HSE06 ΔSCF on r²SCAN geometries predicts that an In atom (neighbours O at 1.99, 2.12 and 2.20 Å; H at 1.81 Å; nearest metal Ga at 3.17 Å; 1.81 Å from the defect) at an O vacancy holding one H (charge +1; as H on metal; the missing O was bonded to 3 In and 1 Zn; nearest metals In at 2.1 Å, In at 2.3 Å, In at 2.4 Å, Zn at 2.4 Å and Zn at 3.0 Å) in amorphous form of InGaZnO4 (remark: not checked against measurements; a learned potential made the glass; without the cell's charged background, about 0.2 eV higher per unit of positive charge) has an In 3d XPS binding energy shift vs. the mean over In atoms in the defect-free film of 0.13 eV.